1. Pca2_1 ZrO2 (101) slab in vacuum (4 cation layers), polar axis c, with 1 × (F⁻ added on the positive face and O replaced by F on the negative face) per 37 Å² cell: one-shot HSE06 on r2SCAN+rVV10 orbitals and geometries (remark: this method missed its lab check; the k-mesh can miss a band edge) ionisation energy (from the bulk band edge, polarization's positive face) 7.91 eV, ionisation energy (from the bulk band edge, polarization's negative face) 8.60 eV
2. a free-standing (111) film of 5 cation layers cut from monoclinic (P21/c) Hf0.5Zr0.5O2, Hf and Zr in alternate planes, with 2 H2O taken up on each face per 49 Å² cell: r2SCAN+rVV10 (remark: the same calculation in HSE06 missed its lab check; sensitive to the arrangement of H; the k-mesh can miss a band edge) ionisation energy (from the bulk band edge, face with the higher vacuum level) 6.87 eV, ionisation energy (from the bulk band edge, face with the lower vacuum level) 6.84 eV
3. 8-cation-layer unsupported (100) slab of anatase TiO2 (space group I41/amd), 2×1 cell, with 4 H2O taken up on each face per 72 Å² cell: r2SCAN+rVV10 (remark: not checked against measurements; sensitive to the arrangement of H; the k-mesh can miss a band edge) ionisation energy (mean of both faces) 6.72 eV, electron affinity (mean of both faces) 3.88 eV, calculated band gap (counting any surface states) 2.84 eV
4. free-standing rs-MgO(100) (bulk space group Fm-3m, thickness of 8 cation layers), 2×2 cell, with 2 NH3 taken up on each face per 35 Å² cell: one-shot HSE06 on r2SCAN+rVV10 orbitals and geometries (remark: this method missed its lab check; sensitive to the arrangement of H; the k-mesh can miss a band edge) ionisation energy (from the bulk band edge, mean of both faces) 4.33 eV
5. a free-standing (112) film of 12 cation layers cut from tetragonal (P42/nmc) HfO2, indexed on a 3.6 × 3.6 × 5.2 Å cell, bare, held to its symmetry: r2SCAN+rVV10 (remark: not checked against measurements; keeps its phase only while its symmetry is held; the k-mesh can miss a band edge) ionisation energy (mean of both faces) 5.61 eV, electron affinity (mean of both faces) 1.45 eV, calculated band gap (counting any surface states) 4.15 eV
6. free-standing (11-20) film of 3 cation layers cut from hexagonal (P-3m1) La2O3, indexed on a 3.9 × 3.9 × 6.1 Å cell, bare: r2SCAN+rVV10 (remark: not checked against measurements; the k-mesh can miss a band edge) ionisation energy (mean of both faces) 4.27 eV, electron affinity (mean of both faces) 1.10 eV, calculated band gap (counting any surface states) 3.17 eV
7. unsupported 6-cation-layer HfO2 (-111) slab cleaved from the monoclinic P21/c phase, bare, doped with 2 Dy for Hf and 1 O vacancy per 44 Å² cell, dopants in the outermost cation layer: r2SCAN+rVV10 (remark: not checked against measurements; the k-mesh can miss a band edge; 4f levels left out) ionisation energy (face near the dopants) 5.75 eV, ionisation energy (far face) 6.84 eV, electron affinity (face near the dopants) 1.76 eV, electron affinity (far face) 2.85 eV, calculated band gap (counting any surface states) 3.99 eV
8. freestanding rutile-type GeO2 (P42/mnm) nanosheet with (101) faces and a thickness of 6 cation layers, bare: r2SCAN+rVV10 (remark: not checked against measurements; the k-mesh can miss a band edge) ionisation energy (mean of both faces) 7.75 eV, electron affinity (mean of both faces) 5.53 eV, calculated band gap (counting any surface states) 2.23 eV